gas-phase reaction GaH2(OtBu) → GaH2(OH) + Me2C=CH2 by transition-state theory on r²SCAN-D4//PBE0-D3(BJ) (remark: not checked against measurements) => log10 of the high-pressure rate constant in s⁻¹ (200 °C) -10.8, log10 of the high-pressure rate constant in s⁻¹ (300 °C) -6.5, log10 of the high-pressure rate constant in s⁻¹ (400 °C) -3.4
gas-phase reaction SiMe3(NiPr2) → SiHMe3 + iPrN=CMe2 by transition-state theory on ωB97M-V//PBE0-D3(BJ) (remark: not checked against measurements) => log10 of the high-pressure rate constant in s⁻¹ (200 °C) -23.1, log10 of the high-pressure rate constant in s⁻¹ (300 °C) -16.8, log10 of the high-pressure rate constant in s⁻¹ (400 °C) -12.4
gas-phase reaction InH2(iBu) → InH3 + Me2C=CH2 by transition-state theory on r²SCAN-D4//PBE0-D3(BJ) (remark: not checked against measurements) => log10 of the high-pressure rate constant in s⁻¹ (200 °C) 0.5, log10 of the high-pressure rate constant in s⁻¹ (300 °C) 2.7, log10 of the high-pressure rate constant in s⁻¹ (400 °C) 4.3
the gas-phase reaction ZrCl3(StBu) → ZrCl3(SH) + Me2C=CH2 by transition-state theory on r²SCAN-D4//PBE0-D3(BJ) (remark: not checked against measurements) => log10 of the high-pressure rate constant in s⁻¹ (200 °C) -1.5, log10 of the high-pressure rate constant in s⁻¹ (300 °C) 1.3, log10 of the high-pressure rate constant in s⁻¹ (400 °C) 3.2
gas-phase reaction BiH2(OEt) → BiH3 + MeCHO by transition-state theory on r²SCAN-D4//PBE0-D3(BJ) (remark: not checked against measurements) => log10 of the high-pressure rate constant in s⁻¹ (200 °C) -7.6, log10 of the high-pressure rate constant in s⁻¹ (300 °C) -3.9, log10 of the high-pressure rate constant in s⁻¹ (400 °C) -1.3
gas-phase reaction Sb(OEt)3 → SbH(OEt)2 + MeCHO by transition-state theory on CCSD(T)//PBE0-D3(BJ) (remark: not checked against measurements) => log10 of the high-pressure rate constant in s⁻¹ (200 °C) -8.0, log10 of the high-pressure rate constant in s⁻¹ (300 °C) -4.4, log10 of the high-pressure rate constant in s⁻¹ (400 °C) -1.8
gas-phase reaction TiCl3(NEtMe) → TiHCl3 + MeN=CHMe by transition-state theory on ωB97M-V//PBE0-D3(BJ) (remark: not checked against measurements; the saddle lies below the separated products) => log10 of the high-pressure rate constant in s⁻¹ (200 °C) -9.1, log10 of the high-pressure rate constant in s⁻¹ (300 °C) -5.2, log10 of the high-pressure rate constant in s⁻¹ (400 °C) -2.4
gas-phase reaction Ga(NMe2)3 → GaH(NMe2)2 + MeN=CH2 by transition-state theory on ωB97M(2)//PBE0-D3(BJ) (remark: not checked against measurements) => log10 of the high-pressure rate constant in s⁻¹ (200 °C) -8.0, log10 of the high-pressure rate constant in s⁻¹ (300 °C) -4.2, log10 of the high-pressure rate constant in s⁻¹ (400 °C) -1.6
gas-phase reaction Ge(OtBu)2 → Ge(OH)(OtBu) + Me2C=CH2 by transition-state theory on PBE0-D3(BJ) (remark: not checked against measurements) => log10 of the high-pressure rate constant in s⁻¹ (200 °C) -11.3, log10 of the high-pressure rate constant in s⁻¹ (300 °C) -6.9, log10 of the high-pressure rate constant in s⁻¹ (400 °C) -3.8
the gas-phase reaction Pb(OiPr)2 → Pb(OH)(OiPr) + propene by transition-state theory on PBE0-D3(BJ) (remark: not checked against measurements) => log10 of the high-pressure rate constant in s⁻¹ (200 °C) -13.8, log10 of the high-pressure rate constant in s⁻¹ (300 °C) -9.0, log10 of the high-pressure rate constant in s⁻¹ (400 °C) -5.7
gas-phase reaction MoHF4 → MoF3 + HF by transition-state theory on r²SCAN-D4//PBE0-D3(BJ) (remark: not checked against measurements; the products need a change of spin) => log10 of the high-pressure rate constant in s⁻¹ (200 °C) -4.3, log10 of the high-pressure rate constant in s⁻¹ (300 °C) -1.1, log10 of the high-pressure rate constant in s⁻¹ (400 °C) 1.1
gas-phase reaction ZrCl3(NHtBu) → ZrCl3(NH2) + Me2C=CH2 by transition-state theory on CCSD(T)//PBE0-D3(BJ) (remark: not checked against measurements) => log10 of the high-pressure rate constant in s⁻¹ (200 °C) -15.3, log10 of the high-pressure rate constant in s⁻¹ (300 °C) -10.1, log10 of the high-pressure rate constant in s⁻¹ (400 °C) -6.4
gas-phase reaction Zr(NEt2)4 → ZrH(NEt2)3 + EtN=CHMe by transition-state theory on ωB97M-V//PBE0-D3(BJ) (remark: not checked against measurements; the saddle lies below the separated products) => log10 of the high-pressure rate constant in s⁻¹ (200 °C) -5.1, log10 of the high-pressure rate constant in s⁻¹ (300 °C) -1.9, log10 of the high-pressure rate constant in s⁻¹ (400 °C) 0.3
the gas-phase reaction SiH3Cl → SiHCl + H2 by transition-state theory on r²SCAN-D4//PBE0-D3(BJ) (remark: not checked against measurements) => log10 of the high-pressure rate constant in s⁻¹ (200 °C) -13.1, log10 of the high-pressure rate constant in s⁻¹ (300 °C) -8.4, log10 of the high-pressure rate constant in s⁻¹ (400 °C) -5.0
the gas-phase reaction SiH3(NEtMe) → SiH3(NHMe) + C2H4 by transition-state theory on CCSD(T)//PBE0-D3(BJ) (remark: not checked against measurements) => log10 of the high-pressure rate constant in s⁻¹ (200 °C) -18.9, log10 of the high-pressure rate constant in s⁻¹ (300 °C) -13.2, log10 of the high-pressure rate constant in s⁻¹ (400 °C) -9.3
gas-phase reaction NbEt5 → NbHEt4 + C2H4 by transition-state theory on r²SCAN-D4//ωB97M-V (remark: not checked against measurements) => log10 of the high-pressure rate constant in s⁻¹ (200 °C) 0.2, log10 of the high-pressure rate constant in s⁻¹ (300 °C) 2.4, log10 of the high-pressure rate constant in s⁻¹ (400 °C) 3.9
the gas-phase reaction SnH3(nPr) → SnH4 + propene by transition-state theory on ωB97M-V//PBE0-D3(BJ) (remark: not checked against measurements) => log10 of the high-pressure rate constant in s⁻¹ (200 °C) -23.3, log10 of the high-pressure rate constant in s⁻¹ (300 °C) -16.8, log10 of the high-pressure rate constant in s⁻¹ (400 °C) -12.3
gas-phase reaction InMe2(NHMe) → InHMe2 + HN=CH2 by transition-state theory on ωB97M-V//PBE0-D3(BJ) (remark: not checked against measurements) => log10 of the high-pressure rate constant in s⁻¹ (200 °C) -3.4, log10 of the high-pressure rate constant in s⁻¹ (300 °C) -0.5, log10 of the high-pressure rate constant in s⁻¹ (400 °C) 1.5
gas-phase reaction Zn(NHtBu)2 → Zn(NH2)(NHtBu) + Me2C=CH2 by transition-state theory on PBE0-D3(BJ) (remark: not checked against measurements) => log10 of the high-pressure rate constant in s⁻¹ (200 °C) -15.4, log10 of the high-pressure rate constant in s⁻¹ (300 °C) -10.3, log10 of the high-pressure rate constant in s⁻¹ (400 °C) -6.7
gas-phase reaction AlCl2(NEt2) → AlHCl2 + EtN=CHMe by transition-state theory on PBE0-D3(BJ) (remark: not checked against measurements; the saddle lies below the separated products) => log10 of the high-pressure rate constant in s⁻¹ (200 °C) -2.0, log10 of the high-pressure rate constant in s⁻¹ (300 °C) 0.6, log10 of the high-pressure rate constant in s⁻¹ (400 °C) 2.6
gas-phase reaction Ti(NEt2)(OMe)3 → Ti(NHEt)(OMe)3 + C2H4 by transition-state theory on r²SCAN-D4//PBE0-D3(BJ) (remark: not checked against measurements) => log10 of the high-pressure rate constant in s⁻¹ (200 °C) -16.1, log10 of the high-pressure rate constant in s⁻¹ (300 °C) -10.9, log10 of the high-pressure rate constant in s⁻¹ (400 °C) -7.3
gas-phase reaction Si(vinyl)(OMe)3 → SiH(OMe)3 + C2H2 by transition-state theory on PBE0-D3(BJ) (remark: not checked against measurements) => log10 of the high-pressure rate constant in s⁻¹ (200 °C) -28.8, log10 of the high-pressure rate constant in s⁻¹ (300 °C) -21.4, log10 of the high-pressure rate constant in s⁻¹ (400 °C) -16.2
gas-phase reaction GeMe3(NEtMe) → GeMe3(NHMe) + C2H4 by transition-state theory on r²SCAN-D4//PBE0-D3(BJ) (remark: not checked against measurements) => log10 of the high-pressure rate constant in s⁻¹ (200 °C) -14.3, log10 of the high-pressure rate constant in s⁻¹ (300 °C) -9.5, log10 of the high-pressure rate constant in s⁻¹ (400 °C) -6.1
gas-phase reaction AsH2(NEt2) → AsH + HNEt2 by transition-state theory on ωB97M-V//PBE0-D3(BJ) (remark: not checked against measurements; the products need a change of spin) => log10 of the high-pressure rate constant in s⁻¹ (200 °C) -6.2, log10 of the high-pressure rate constant in s⁻¹ (300 °C) -2.8, log10 of the high-pressure rate constant in s⁻¹ (400 °C) -0.4
gas-phase reaction Si(iBu)F3 → SiHF3 + Me2C=CH2 by transition-state theory on ωB97M-V//PBE0-D3(BJ) (remark: not checked against measurements) => log10 of the high-pressure rate constant in s⁻¹ (200 °C) -20.6, log10 of the high-pressure rate constant in s⁻¹ (300 °C) -14.8, log10 of the high-pressure rate constant in s⁻¹ (400 °C) -10.6
gas-phase reaction Ta(NMe2)5 → TaH(NMe2)4 + MeN=CH2 by transition-state theory on ωB97M-V//PBE0-D3(BJ) (remark: not checked against measurements; the saddle lies below the separated products) => log10 of the high-pressure rate constant in s⁻¹ (200 °C) -3.7, log10 of the high-pressure rate constant in s⁻¹ (300 °C) -0.8, log10 of the high-pressure rate constant in s⁻¹ (400 °C) 1.3
gas-phase reaction GaCl2(NEtMe) → GaHCl2 + MeN=CHMe by transition-state theory on ωB97M(2)//PBE0-D3(BJ) (remark: not checked against measurements) => log10 of the high-pressure rate constant in s⁻¹ (200 °C) -5.9, log10 of the high-pressure rate constant in s⁻¹ (300 °C) -2.5, log10 of the high-pressure rate constant in s⁻¹ (400 °C) -0.2
gas-phase reaction SnMe3(NEtMe) → SnMe3(NHMe) + C2H4 by transition-state theory on ωB97M-V//PBE0-D3(BJ) (remark: not checked against measurements) => log10 of the high-pressure rate constant in s⁻¹ (200 °C) -14.4, log10 of the high-pressure rate constant in s⁻¹ (300 °C) -9.5, log10 of the high-pressure rate constant in s⁻¹ (400 °C) -6.1
gas-phase reaction Se(vinyl)2 → SeH(vinyl) + C2H2 by transition-state theory on r²SCAN-D4//ωB97M-V (remark: not checked against measurements) => log10 of the high-pressure rate constant in s⁻¹ (200 °C) -19.8, log10 of the high-pressure rate constant in s⁻¹ (300 °C) -13.9, log10 of the high-pressure rate constant in s⁻¹ (400 °C) -9.7
the gas-phase reaction Hf(NMe2)3(NEt2) → Hf(NHEt)(NMe2)3 + C2H4 by transition-state theory on r²SCAN-D4//PBE0-D3(BJ) (remark: not checked against measurements) => log10 of the high-pressure rate constant in s⁻¹ (200 °C) -16.3, log10 of the high-pressure rate constant in s⁻¹ (300 °C) -11.1, log10 of the high-pressure rate constant in s⁻¹ (400 °C) -7.5
gas-phase reaction Ta(NtBu)(OiPr)3 → Ta(NtBu)(OH)(OiPr)2 + propene by transition-state theory on PBE0-D3(BJ) (remark: not checked against measurements) => log10 of the high-pressure rate constant in s⁻¹ (200 °C) -13.5, log10 of the high-pressure rate constant in s⁻¹ (300 °C) -8.6, log10 of the high-pressure rate constant in s⁻¹ (400 °C) -5.2
gas-phase reaction MoHBr4 → MoBr3 + HBr by transition-state theory on ωB97M-V//PBE0-D3(BJ) (remark: not checked against measurements; unsure, as CCSD(T) disagrees; spin-contaminated; the products need a change of spin) => log10 of the high-pressure rate constant in s⁻¹ (200 °C) 4.6, log10 of the high-pressure rate constant in s⁻¹ (300 °C) 6.3, log10 of the high-pressure rate constant in s⁻¹ (400 °C) 7.4